Calculated properties

When H interstitial in amorphous In-Mg-O (In:Mg = 5:1) (mean over 4 sites with 3 In around the site) is calculated with HSE (remark: a learned potential made the glass; probably too shallow; leaves out levels buried in the valence band), the occupied Kohn–Sham level of H with respect to the conduction-band bottom at charge -1 is -1.78 eV.